{"compound": "KPt2Ge2", "space_group": "I4/mmm, no. 139", "method": "r2SCAN meta-GGA", "formation energy [eV per atom]": -0.47}
{"compound": "Sc2RuZn3", "space_group": "R-3m", "system": "(01-12) surface", "method": "r2SCAN meta-GGA", "surface energy [J/m²]": 1.63}
{"compound": "CaMg2P2", "space_group": "P-3m1", "method": "r2SCAN meta-GGA", "lattice thermal conductivity along a at 300 K by the Boltzmann equation in r2SCAN [W/(m K)]": 8.64, "lattice thermal conductivity along b at 300 K by the Boltzmann equation in r2SCAN [W/(m K)]": 8.64, "lattice thermal conductivity along c at 300 K by the Boltzmann equation in r2SCAN [W/(m K)]": 7.63, "free path beyond which half of the heat is carried at 300 K by the Boltzmann equation in r2SCAN [nm]": 29.4, "mean lattice thermal conductivity with one isotope of each element at 300 K by the Boltzmann equation in r2SCAN [W/(m K)]": 8.53, "share of the heat-carrying phonons' scattering that is by four-phonon collisions at 300 K by the Boltzmann equation in r2SCAN [%]": 5.6}
{"compound": "BeTe", "space_group": "F-43m", "system": "temperature: 600", "method": "r2SCAN+rVV10", "lattice thermal conductivity in its best direction at 600 K by the Boltzmann equation in r2SCAN [W/(m K)]": 40.21, "mean lattice thermal conductivity with one isotope of each element at 600 K by the Boltzmann equation in r2SCAN [W/(m K)]": 52.70, "share of the heat-carrying phonons' scattering that is by four-phonon collisions at 600 K by the Boltzmann equation in r2SCAN [%]": 27.3, "free path beyond which half of the heat is carried at 600 K by the Boltzmann equation in r2SCAN [nm]": 86.8, "lattice thermal conductivity along a at 600 K by the Boltzmann equation in r2SCAN [W/(m K)]": 40.21, "lattice thermal conductivity along b at 600 K by the Boltzmann equation in r2SCAN [W/(m K)]": 40.21}
{"compound": "Sr2Mn(CO3)F5", "space_group": "P21/c, no. 14", "method": "r2SCAN+U", "shear modulus [GPa]": 24, "Young's modulus [GPa]": 63}
{"compound": "Cu13Al3", "space_group": "Amm2", "system": "(111) surface", "method": "r2SCAN meta-GGA", "surface energy [J/m²]": 1.46}
{"compound": "Pr2Zn3Ge6", "space_group": "Cmcm, no. 63", "method": "r2SCAN, for the best-conducting or the mean polarisation", "remark": "above a zero of ε1 at 0.80 eV that is too damped to count", "energy of the lowest plasmon for the best-conducting or the mean polarisation [eV]": 15.10}
{"compound": "YTa3O9", "space_group": "P21/m, no. 11", "method": "r2SCAN meta-GGA", "lattice thermal conductivity along a at 300 K by the Boltzmann equation in r2SCAN [W/(m K)]": 4.58, "lattice thermal conductivity along b at 300 K by the Boltzmann equation in r2SCAN [W/(m K)]": 8.20, "lattice thermal conductivity along c at 300 K by the Boltzmann equation in r2SCAN [W/(m K)]": 4.84, "free path beyond which half of the heat is carried at 300 K by the Boltzmann equation in r2SCAN [nm]": 20.8, "mean lattice thermal conductivity with one isotope of each element at 300 K by the Boltzmann equation in r2SCAN [W/(m K)]": 5.87, "share of the heat-carrying phonons' scattering that is by four-phonon collisions at 300 K by the Boltzmann equation in r2SCAN [%]": 6.1}
{"compound": "TaMn3Ni12", "space_group": "Im-3m", "method": "r2SCAN meta-GGA", "formation energy [eV per atom]": -0.23}
{"compound": "Ti4AlN2", "space_group": "Cmcm, no. 63", "method": "linear response in r2SCAN", "electron-phonon coupling λ": 0.35}
{"compound": "MgGeSi", "space_group": "Cmcm, no. 63", "method": "r2SCAN meta-GGA", "density [g/cm³]": 3.67, "energy above competing phases [meV/atom]": 329, "cohesive energy [eV/atom]": 3.27, "states at Fermi level [per eV per atom]": 0.33}
{"compound": "Hf4BN3", "space_group": "R-3m, no. 166", "system": "spin-orbit: if heavy", "method": "the Boltzmann equation for a metal (on r2SCAN's electron-phonon coupling, with PBEsol's spin-orbit correction)", "phonon-limited resistivity at 300 K in r2SCAN, with any correction for spin-orbit coupling [μΩ cm]": 29.42, "phonon-limited resistivity at 300 K along the best direction [μΩ cm]": 28.71, "ratio of the highest to the lowest resistivity by direction": 1.08, "mean free path of electrons at 300 K in r2SCAN, with any correction for spin-orbit coupling [nm]": 5.5, "Drude lifetime of the electrons at 300 K in r2SCAN, with any correction for spin-orbit coupling [fs]": 6.2, "resistivity at 300 K of a square wire 8 nm wide in r2SCAN, with any correction for spin-orbit coupling [μΩ cm]": 46.1}